Calculated properties

The reaction Cl* + H* → HCl(g) (recombinative desorption) at neighbouring atoms of two dimers in one row (Ge-Cl and Ge-H) on Ge(001)-2×1:H (otherwise fully H-covered) at −1.5% in-plane strain (2.48 nm² cell) was studied in r2SCAN+rVV10 (remark: not checked against measurements), where its reaction energy to the separated products equals 2.36 eV, its reaction energy with products still adsorbed equals 2.12 eV and its product desorption energy equals 0.24 eV.
The reaction Si-O + NH3 → Si-NH2 + H-O of one molecule with one Si-O bond in amorphous La2Si2O7 (at one 1.61 Å bond picked as typical, with the attacked Si bonded to 4 O, and the leaving O to 1 Si and 2 La at angles of 95° and 139° to the bond) was studied in r2SCAN on r2SCAN+rVV10 geometries (remark: the same calculation in r2SCAN+rVV10 missed its lab check on reaction energies; a learned potential made the glass; other bonds change too; the search is unsure in glasses with a metal; the attacked bond doesn't fully break), where its ΔEr with respect to the isolated gas molecule and the empty glass host (exothermic if < 0) equals 1.13 eV.
the elementary step H2O* → OH* + H* on the Ir(111) surface precovered by 2.5 Me-amd nm⁻² (1.61 nm² cell, Me-amd: N,N'-dimethylacetamidinate) was studied in optB88-vdW//rev-vdW-DF2 (remark: not checked against measurements), where its ΔrE for separately adsorbed species equals 0.27 eV.
Within r2SCAN+rVV10//rev-vdW-DF2, fluorine transfer to the surface (SiF4* → SiF3* + F*) on Si-terminated Mo3Si(110) with an initial Si adatom density of 14.8 nm⁻² (1.35 nm² cell) (remark: not checked against measurements; the surface itself rearranges; the layer rearranges into a higher form than its reference, and a lower one may exist; an adsorbed state may be short-lived; the layer has a lower arrangement that the search missed) is found to have a ΔrE for separately adsorbed species of -0.16 eV.
The etch step (*O)SiF3 + *Si-F → *O-*Si + SiF4(g) (SiF4 leaving, with a neighbour's F; once the site has reacted with 1 HF) on α-quartz SiO2(0001) with 9.7 × 10¹⁴ F atoms/cm² (1.44 nm² cell) was studied in RPBE//r2SCAN+rVV10 (remark: not checked against measurements), where its ΔE_rxn to the adsorbed (pre-desorption) products equals 1.79 eV.
Within RPBE//r2SCAN+rVV10, the reaction Ti(NMe2)3* → Ti(NMe2)2* + NMe2* (further dissociation; following Ti(NMe2)4 → Ti(NMe2)3* + NMe2*; the grafted Ti is bonded to three O of the surface) on clean anatase TiO2 (101) surface (1.16 nm² cell) (remark: not checked against measurements) is found to have a reaction energy of 1.29 eV and a reaction energy (to the product, at the best site found) of 0.09 eV.
Within RPBE//rev-vdW-DF2, the reaction Rh(CH2CHCH2)(CO)* → Rh(CO)* + CH2CHCH2* on Al/Rh-terminated RhAl(110) precovered with 4.9 AlCl per nm² (1.01 nm² cell) (remark: this method puts whole depositions too far uphill; an adsorbed state may be short-lived) is found to have a ΔrE for separately adsorbed species of -0.58 eV.
Within rev-vdW-DF2 on r2SCAN+rVV10 geometries, the reaction Si-N + HBr → Si-Br + H-N of one molecule with one Si-N bond in silicon-rich hydrogenated amorphous silicon nitride (SiN:H) with 13% H (modelled as Si52N56H16) (at one 1.75 Å bond picked as typical, with the attacked Si bonded to 1 H and 3 N, and the leaving N to 3 Si at angles of 108° and 133° to the bond) (remark: the same calculation in r2SCAN+rVV10 missed its lab check on reaction energies; the glass is a bond-switching model) is found to have a ΔEr with respect to the isolated gas molecule and the empty glass host (exothermic if < 0) of 0.47 eV.
Within rev-vdW-DF2, the reaction Hf(MeCp)(NH)* + H* → Hf(NH)* + MeCpH* on Hf/N-terminated HfN(100) (MeCpH: 1-methylcyclopentadiene) (remark: this method puts whole depositions too far uphill) is found to have a ΔrE for separately adsorbed species of 1.71 eV.
Within rev-vdW-DF2, chlorine transfer to the surface (CoCl2* → CoCl* + Cl*) on Si-terminated CoSi2(111) with an initial Si adatom density of 16.1 nm⁻² (1.12 nm² cell) (remark: this method puts whole depositions too far uphill; it may split as it lands) is found to have a ΔrE for separately adsorbed species of -0.19 eV.
Within rev-vdW-DF2, NH3* dissociation to NH2* + H* on O/Rh(111) with 11.9 O atoms/nm² (1.01 nm² cell) (remark: not checked against measurements) is found to have a ΔrE for separately adsorbed species of 1.49 eV.
Within rev-vdW-DF2 on r2SCAN+rVV10 geometries, the reaction Si-N + CH3OH → Si-OCH3 + H-N of one molecule with one Si-N bond in amorphous Si40O40N18C10H14 cell representing SiOCN with 11 at.% H (at one 1.78 Å bond picked as typical, with the attacked Si bonded to 1 O, 2 N and 1 C, and the leaving N to 3 Si at angles of 109° and 126° to the bond) (remark: the same calculation in r2SCAN+rVV10 missed its lab check on reaction energies; the glass is a bond-switching model; the attacked bond doesn't fully break) is found to have a ΔEr with respect to the isolated gas molecule and the empty glass host (exothermic if < 0) of 1.63 eV.
Within optB88-vdW//rev-vdW-DF2, N2H4* → 2 NH2* on CH2CHCHCH2-precovered Mo(110) (1.8 CH2CHCHCH2/nm²) (1.12 nm² cell) (remark: not checked against measurements; the layer has a lower arrangement that the search missed) is found to have a ΔrE for separately adsorbed species of -3.06 eV.
Within r2SCAN on r2SCAN+rVV10 geometries, the reaction Si-O + H2 → Si-H + H-O of one molecule with one Si-O bond in Si40O70 model of amorphous SiOₓ with x = 1.75 (at one 1.62 Å bond picked as typical, with the attacked Si bonded to 4 O, and the leaving O to 2 Si at an angle of 125° to the bond) (remark: the same calculation in r2SCAN+rVV10 missed its lab check on reaction energies; the glass is a bond-switching model) is found to have a ΔEr with respect to the isolated gas molecule and the empty glass host (exothermic if < 0) of 1.70 eV.
Within rev-vdW-DF2//r2SCAN+rVV10, the ligand transfer F* + HCl → Cl* + HF, which hands Cl to the added Ga atom (originally bonded to 6 F) on GaF3(01-12) with one added GaF3 unit (2.01 nm² cell) (remark: not checked against measurements; a surface atom is also pulled from its site; the product has a lower form) is found to have an energy of reaction between the separated reactants and the separated products of -0.17 eV and an E_des of the gaseous product of 1.22 eV.
The reaction Cl* + H* → HCl(g) (recombinative desorption) at the two atoms of one dimer (Si-Cl and Si-H) on otherwise clean Si0.5Ge0.5(001)(2×1) (2.46 nm² cell) was studied in HSE06-D3(BJ)//r2SCAN+rVV10 (remark: not checked against measurements; one random arrangement of the alloy), where its reaction energy to the separated products equals 2.77 eV.
Within rev-vdW-DF2, loss of one H atom from adsorbed SiH2F2 to the surface, forming SiHF2* and H*, on Si-terminated Mo5Si3(110) (remark: not checked against measurements) is found to have a ΔrE for separately adsorbed species of -0.68 eV.
Within rev-vdW-DF2, the bond-breaking step HCHO* → CH2* + oxygen adatom on ruthenium (0001) with a preadsorbed CH2CHCHCH2 density of 2.0 nm⁻² (1.02 nm² cell) (remark: not checked against measurements) is found to have a ΔrE for separately adsorbed species of -0.91 eV.
the dissociation of adsorbed SiF3CH3 to adsorbed CH3 and SiF3 on Si-terminated HfSi(210) (lattice constants b < c < a) was studied in optB88-vdW//rev-vdW-DF2 (remark: not checked against measurements), where its ΔrE for separately adsorbed species equals 0.25 eV.
The reaction Sn-O + H2 → Sn-H + H-O of one molecule with one Sn-O bond in ZnSnO3 (amorphous) (lowest found in a search over such bonds) was studied in r2SCAN on r2SCAN+rVV10 geometries (remark: the same calculation in r2SCAN+rVV10 missed its lab check on reaction energies; a learned potential made the glass; the search is unsure in glasses with a metal; reducing the cations instead may be far more favourable; the attacked bond doesn't fully break), where its ΔEr with respect to the isolated gas molecule and the empty glass host (exothermic if < 0) equals 0.17 eV.
Within r2SCAN+rVV10//rev-vdW-DF2, HCHO* → CH2* + O* on the N-terminated ε-TaN(10-11) surface (remark: not checked against measurements) is found to have a ΔrE for separately adsorbed species of -1.47 eV.
Within rev-vdW-DF2, the reaction SiHCH3* → SiCH3* + H* on Ni/Si-terminated NiSi(010) (axes b < a < c) (remark: not checked against measurements) is found to have a ΔrE for separately adsorbed species of -0.18 eV.
Within r2SCAN+rVV10, the ligand transfer O* + MoF6 → O-MoF5* + F*, which hands F to a top In atom (originally bonded to 5 O) on clean In2O3(111), bixbyite (D5_3) structure (1.78 nm² cell) (remark: not checked against measurements; the ligand ends on another atom) is found to have a reaction energy with the separated reactants as the zero of energy of -2.21 eV.
Within rev-vdW-DF2//r2SCAN+rVV10, the ligand transfer F* + TiCl4 → Cl* + TiFCl3, which hands Cl to the added Zr atom (originally bonded to 6 F; already with 2 Cl in place of as many F) on β-ZrF4(100) + 1 ZrF4 unit (1.54 nm² cell) (remark: not checked against measurements; other bonds change too) is found to have an energy of reaction between the separated reactants and the separated products of 0.15 eV and an E_des of the gaseous product of 0.24 eV.
Within optB88-vdW//rev-vdW-DF2, Mo(NH)(PF3)4* dissociation to Mo(NH)(PF3)3* + PF3* on β-Mo2N(001) (Mo/N termination) (remark: this method puts whole depositions too far uphill; a bond is so stretched that an adsorbate may be little more than its pieces) is found to have a ΔrE for separately adsorbed species of -0.35 eV.
The etch step (*Si)(*SiH)2SiH + Br2(g) → (*SiH)2SiHBr + *SiBr (Br2 breaking the Si-Si back bond) on Si(110), with one H on each top Si atom (1.25 nm² cell) was studied in HSE06-D3(BJ)//r2SCAN+rVV10 (remark: not checked against measurements), where its product energy minus the sum of the isolated reactant energies equals -1.65 eV.
Within rev-vdW-DF2, cleavage of SiH3Cl* into SiH3* + Cl* on a NbSi2(10-12) slab terminated by Si and pre-covered by 7.8 CH3 per nm² (1.53 nm² cell) (remark: not checked against measurements; the surface itself rearranges; the layer rearranges into a higher form than its reference, and a lower one may exist; may include a further rebuilding of the surface) is found to have a ΔrE for separately adsorbed species of -0.51 eV.
the reaction Co(tmeda)* → Co(CH3N(CH2)CH2CH2N(CH3)CH3)* + H* on Al/Co-terminated CoAl(110) precovered with 5.5 AlCl per nm² (0.91 nm² cell, tmeda: tetramethylethylenediamine) was studied in optB88-vdW//rev-vdW-DF2 (remark: this method puts whole depositions too far uphill; an adsorbed state may be short-lived), where its ΔrE for separately adsorbed species equals 0.23 eV.
the reaction iPr-amd* → CH3CH(CH3)NCCH3* + CH3CH(CH3)N* on Al-terminated Ni2Al3(10-11) (iPr-amd: N,N'-diisopropylacetamidinate) was studied in RPBE//rev-vdW-DF2 (remark: not checked against measurements), where its ΔrE for separately adsorbed species equals -0.47 eV.
Within optB88-vdW//rev-vdW-DF2, Al(CH3CH(CH2)CH3)(CH2CHCH2)* → Al(CH2CHCH2)* + CH3CH(CH2)CH3* on the Al-terminated NiAl(100) surface (remark: this method puts whole depositions too far uphill) is found to have a ΔrE for separately adsorbed species of -0.17 eV.
The reaction Mg-O + NH3 → Mg-NH2 + H-O of one molecule with one Mg-O bond in amorphous CaMgSi2O6 (at one 2.01 Å bond picked for a low transition state, with the attacked Mg bonded to 4 O, and the leaving O to 1 Si, 2 Mg and 1 Ca at angles of 87°, 113° and 126° to the bond) was studied in PBE0-D3(BJ) on r2SCAN+rVV10 geometries (remark: the same calculation in r2SCAN+rVV10 missed its lab check on reaction energies; a learned potential made the glass; other bonds change too; the search is unsure in glasses with a metal), where its ΔEr with respect to the isolated gas molecule and the empty glass host (exothermic if < 0) equals 0.25 eV.
cleavage of SiH2Cl2* into SiHCl2* + H* on a NiSi2(111) slab terminated by Si and pre-covered by 5.2 CH2CHCH2 per nm² (1.15 nm² cell) was studied in optB88-vdW//rev-vdW-DF2 (remark: not checked against measurements; the surface itself rearranges; the layer has a lower arrangement that the search missed; the search may have missed a lower arrangement of the layer), where its ΔrE for separately adsorbed species equals 0.01 eV.